Simulation summary

SrAl2Te4 (Cccm) by PET-OMat-S (machine-learned potential) → formation energy -0.86 eV per atom
Ba₂PtAl₂ (R3̄m, no. 166) by r2SCAN+SOC → formation energy -0.63 eV per atom
SnGeHfO₆ (P312, no. 149) by HSE → formation energy -2.18 eV per atom
Ag₅H₄F (R3̄m, no. 166) by AM05 (remark: doubtful: it includes the strain energy of another functional's geometry) → formation energy 0.03 eV per atom